Computed values

GGA-PBEsol run on La2LuScO6 (space group Pm) finished: Lu–neighbour distance averaged over the 7 closest atoms = 2.452 Å, Sc–neighbour distance averaged over the 7 closest atoms = 2.401 Å